compound  system  functional  remark  C_Q(¹⁷O) [MHz]
amorphous InGaZnO4 (cooled at 270 K/ps)  O atom (bonded to 2 In and 2 Zn; 3.78 Å from the defect) at interstitial H (charge -1; as H on metal; nearest metals In at 1.8 Å, Zn at 2.0 Å, Zn at 2.5 Å, Ga at 3.2 Å and Zn at 3.2 Å)  HSE06 on r2SCAN geometries  such values missed their lab check; a learned potential made the glass; usually not the lowest form at this charge; includes a lasting rearrangement of the glass  4.73